DFT results

CsRbSnS3 (C2/m, No. 12) by r²SCAN+rVV10 => bulk over shear modulus 2.56, longitudinal sound speed 2.80 km/s, transverse sound speed 1.42 km/s, mean sound speed 1.59 km/s, Debye temperature 147 K, minimum lattice thermal conductivity 0.30 W/(m K)
FePt5P (P4/mmm) by r2SCAN (remark: metallic, and in good metals electrons carry most of the heat) => bulk over shear modulus 2.99, longitudinal sound speed 4.54 km/s, transverse sound speed 2.19 km/s, mean sound speed 2.46 km/s, Debye temperature 297 K, minimum lattice thermal conductivity 0.82 W/(m K)
Al2GeO5 (Cmcm, No. 63) by r2SCAN => bulk over shear modulus 2.01, longitudinal sound speed 9.12 km/s, transverse sound speed 4.99 km/s, mean sound speed 5.56 km/s, Debye temperature 772 K, minimum lattice thermal conductivity 2.3 W/(m K)
MgZnSe2 (Pmn2_1, No. 31) by r²SCAN+rVV10 => bulk over shear modulus 2.65, longitudinal sound speed 4.54 km/s, transverse sound speed 2.28 km/s, mean sound speed 2.55 km/s, Debye temperature 263 K, minimum lattice thermal conductivity 0.61 W/(m K)